First-principles data

With r²SCAN, we obtain for TiAl (P4/mmm) (L10 structure, in tension along [100], other stresses relaxed) (remark: run without spin, though a magnetic state lies lower at the highest stress; past the first instability in r2SCAN) a length of the most stretched Ti–Ti bond at 15% tensile strain of 3.029 angstrom and a length of the most stretched Ti–Ti bond at 17.5% tensile strain of 3.094 angstrom.